LaZnSi$_3$ (space group I$\bar{4}$m2); BEEF-vdW; average DOS within approximately ±0.2 eV of the Fermi level 0.477 states/eV per atom
Rh$_2$CuGa (space group Fm$\bar{3}$m); HSEsol; average DOS within approximately ±0.2 eV of the Fermi level 0.467 states/eV per atom; mean Fermi speed 7.275 10⁵ m/s